DFT-r2SCAN gives Sc$_2$Mg$_2$Ag$_2$AuZn in P$\bar{4}$m2, tetragonal a shear modulus G of 36.2 GPa, an elastic modulus of 95.1 GPa, a transverse contraction ratio of 0.31, a D$_{calc}$ of 6.96 g/cm^3, a K of 84.6 GPa and an A^U of 1.5.

DFT-r2SCAN predicts that barium indium oxide (Ba$_7$In$_3$O$_2$) in Cmmm, orthorhombic has a shear modulus G of 17.5 GPa, an elastic modulus of 44.6 GPa, a transverse contraction ratio of 0.27, a D$_{calc}$ of 5.52 g/cm^3, a K of 32.9 GPa and an A^U of 0.12.

DFT-r2SCAN predicts that Sc5NCl8 in C2/m has a shear modulus G of 26.9 GPa, an elastic modulus of 65.2 GPa, a transverse contraction ratio of 0.21, a D$_{calc}$ of 3.00 g/cm^3, a K of 35.3 GPa and an A^U of 0.69.

DFT-r2SCAN predicts that Heusler ScNi$_2$Al has a shear modulus G of 66.8 GPa, an elastic modulus of 174 GPa, a transverse contraction ratio of 0.30, a D$_{calc}$ of 5.80 g/cm^3, a K of 145 GPa and an A^U of 0.32.